Q: What does ωB97M-V/C-PCM//B3LYP-D4 give for Zn-O bond cleavage in Zn(OH)(H2O)2-OGa(OH)2(H2O) (a cluster model for In, Ga, Zn or Sn oxides such as IGZO or ITO) by HF2⁻ in aqueous solution (1 M etchant, 3 extra explicit solvent waters, competing path to the lowest found, bond from metal to incoming group forms first) (remark: this method missed its lab check; the metal has fewer neighbors than in many solids, so may react far more easily than its film; the metal may hold too few waters; ωB97M-V's barriers on metals are below measured ones; forms with a further bridge, which can be much lower, were left out)?
A: The largest free energy barrier at 25 °C measured from the reactants or any preceding minimum is 13.8 kJ mol⁻¹.

Q: What does ωB97M-V/SMD//B3LYP-D4 give for the aqueous cleavage of the Si-O bond of Si(CH2Cl)(OH)2-OSiH3 (a cluster model of a low-k film or a silane's monolayer) by HF2⁻ (1 M etchant, 3 more waters treated explicitly, associative channel) (remark: this method missed its lab check; the change with temperature is unreliable)?
A: The largest free energy barrier at 80 °C measured from the reactants or any preceding minimum is 63.4 kJ mol⁻¹ and the log10 of the pseudo-first-order Eyring rate constant per bond in s⁻¹ at 80 °C and 1 mol/L etchant is 3.5.

Task: estimate the PBEsol on HSE06 geometries result for Cl on C's site in 4H-SiC (P63mc) (4H polytype, charge 0, spin 1/2, on the hexagonal site of C, about Cs symmetry, nucleus: Si with 4 C at 1.88 to 1.91 Å and 1 Si at 2.64 Å, 2.64 Å from the atom with the most spin, mean of 2 alike).
Answer: Voronoi spin population of the atom 0.053 electrons

Task: estimate the LAK on r2SCAN geometries result for an O atom (bonded to 1 In and 3 Zn; 3.44 Å from the defect) at an O vacancy holding one H (charge -1; as H on metal; the missing O was bonded to 4 Zn; nearest metals Zn at 1.1 Å, Zn at 1.6 Å, Zn at 2.2 Å, Zn at 3.2 Å and Zn at 3.3 Å) in In-Ga-Zn oxide (amorphous, 1:1:4 metal atomic ratio) (remark: such values missed their lab check; a learned potential made the glass; metals trap two of the electrons, and in HSE06 such forms are almost never as stable as charge +1; includes a lasting rearrangement of the glass).
Answer: nuclear quadrupole coupling constant C_Q of ¹⁷O 2.54 MHz

Q: What does PBEsol + Boltzmann transport give for NbRh (Pmma) (remark: the same calculation in r2SCAN missed its lab check; the lattice has imaginary phonons at 295 K in one or more functionals; the mean free path is too short for Boltzmann transport to be reliable)?
A: The electron mean free path in the a direction at 295 K, as the ρλ product over the electron-phonon resistivity is 2.25 nm, the b-axis electron mean free path at 295 K, ρλ/ρph is 2.03 nm, the phonon-limited electron mean free path at 295 K along the c axis, calculated as ρλ divided by the phonon-limited resistivity is 2.87 nm, the a-axis electron mean free path at 295 K (current-weighted average) is 2.69 nm, the current-weighted electron mean free path along the b axis at 295 K is 2.74 nm and the current-weighted electron mean free path along the c axis at 295 K is 3.27 nm.

Task: estimate the HSE06 result for wurtzite-structure GaN containing 8.33 at.% lithium and 8.33 at.% phosphorus relative to total cations (fully relaxed Ga40Li4P4N48 supercell, one special quasi-random structure) (remark: not checked against measurements).
Answer: longitudinal wave velocity along the c axis at constant electric displacement 7.48 km s⁻¹

Q: What does r2SCAN give for a Zn atom (bonded to 4 O; 2.29 Å from the defect) at interstitial H (charge -1; as H on metal; nearest metals In at 1.8 Å, Zn at 2.3 Å, Zn at 2.6 Å, Zn at 2.7 Å and In at 3.2 Å) in amorphous oxide of In and Zn in the atomic ratio 1:1 (remark: such values missed their lab check; a learned potential made the glass; usually not the lowest form at this charge)?
A: The C_Q(⁶⁷Zn) is -21.1 MHz and the quadrupolar asymmetry is 0.71.

Q: What does harmonic transition-state theory on rev-vdW-DF2 give for the reaction cyclo[CH2CH2CH2CH2CH2]* → cyclo[CH2CH2CH2CH2CH]* + H* on Al-terminated θ-CuAl2(001) (remark: this method missed its lab check on barriers)?
A: The log10 of the forward rate constant in s⁻¹ at 200 °C is -0.4, the log10 of the forward rate constant in s⁻¹ at 300 °C is 1.7, the log10 of the forward rate constant in s⁻¹ at 400 °C is 3.2, the log10 of the reverse reaction rate per site in s⁻¹ at unit coverages and 300 °C is 3.9 and the log10 of the reactive sticking probability at 300 °C is -10.5.

Q: What does r2SCAN+rVV10 give for Se-for-Sn substitution in suspended single-layer SnSe with puckered (phosphorene-like) structure?
A: The favored charge state with the Fermi energy at the gap centre is -2 e.

Task: estimate the r2SCAN on HSE06 geometries result for a nitrogen antisite on the aluminum site (N_{Al}) in 2H-aluminum nitride (charge -3, spin 1/2, about C1 symmetry, nucleus: Al with 4 N at 1.79 to 1.89 Å, 1.79 Å from the atom with the most spin) (remark: the isotropic part lacks core polarization).
Answer: isotropic hyperfine parameter a for ²⁷Al 51.2 MHz and axial hyperfine coupling constant b of ²⁷Al with A∥ = a + 2b 7.03 MHz

Task: estimate the CCSD(T)//ωB97X-D3(BJ) result for the reaction ZnCl2(NH3)(g) + e⁻ → ZnCl2⁻(g) + NH3(g) (remark: not checked against measurements).
Answer: thermochemical onset at 0 K -0.15 eV

Task: estimate the rev-vdW-DF2//r2SCAN+rVV10 result for the reaction O-Si(SiCl3)Cl2* + H2O → O-Si(SiCl3)Cl(OH)* + HCl (co-reactant's ligand exchange; following O-H* + Si2Cl6 → O-Si(SiCl3)Cl2* + HCl; the grafted Si is bonded to one O of the surface; SiCl3 = trichlorosilyl) on amorphous SiO2 surface with an OH density of 4.1 nm⁻² (A = 1.45 nm² per surface cell) (remark: r2SCAN+rVV10 missed its lab check on barriers; a higher saddle may lie on the way; one patch of a glass that a learned potential made).
Answer: activation barrier relative to the adsorbed state 0.58 eV, ETS relative to separated reactants 0.08 eV and reverse activation energy from the adsorbed products 0.57 eV